Zr4GaSi [I422] | r²SCAN | electron-phonon resistivity at 300 K: 29.7 μΩ·cm
SrRuCuSi$_{2}$ [I-4m2, no. 119] | AM05 | ΔE$_{f}$: -0.43 eV/atom